DFT results

## XeF2 adsorbed on the hydroxylated (0001) surface of α-Al2O3, with 15.3 bridging OH groups per nm², undissociated, 0.73 molecules/nm²
r2SCAN+rVV10 results
deformation energy of the surface: 0.15 eV
deformation energy of the adsorbate: 0.03 eV
interaction energy of the deformed adsorbate and surface: -0.74 eV
nonlocal dispersion term of the adsorption energy: -0.22 eV
zero-point energy change on adsorption: 0.01 eV
highest harmonic wavenumber of the adsorbate: 526 cm-1

## GaEt3 adsorbed on chlorinated monoclinic HfO2(-111), with 2.3 terminal Cl and 6.9 bridging Cl per nm², coverage 0.76 per nm², intact
r2SCAN+rVV10 results
deformation energy of the surface: 0.01 eV
deformation energy of the adsorbate: 0.04 eV
interaction energy of the deformed adsorbate and surface: -0.76 eV
nonlocal dispersion term of the adsorption energy: -0.47 eV